Simulation summary

r2SCAN gives a single water molecule incorporated molecularly or as two hydroxyl groups in amorphous InGaZnO4 with a low density of 5.24 g cm⁻³ (at a site beside a void where it rests at charge 0 as two hydroxyls, with O bonded to Ga at 1.89 Å, In at 2.20 Å, and O bonded to Zn at 2.11 Å, Zn at 2.12 Å, In at 2.28 Å) (remark: a learned potential made the glass; not checked against measurements, and a related check on crystals missed; one site in one model; includes a lasting rearrangement of the glass) a total energy of the two-hydroxyl configuration minus that of the molecular configuration of -0.17 eV.

r2SCAN+rVV10 gives the reaction O-H* + Ru(dmbd)(CO)3 → O-Ru(CO)3(dmbd·H)* (Ru(dmbd)(CO)3 = tricarbonyl(2,3-dimethylbutadiene)ruthenium) at a full inhibitor layer of (dimethylamino)trimethylsilane (bound by SiMe3(NMe2) + H* → SiC3H9* + C2H7N; 2.8 per nm²), less one molecule per cell, on amorphous SiO2 with 4.1 OH/nm² (1.45 nm² surface unit cell) (remark: one patch of a glass that a learned potential made; the slab has a lower form) a Bader charge of the reacting O atom at the transition state of -1.45 e, a Bader charge of the reacting H atom at the transition state of 0.46 e, a Bader charge of the reacting Ru atom at the transition state of 1.07 e and a Bader charge of the reacting C atom at the transition state of -0.37 e.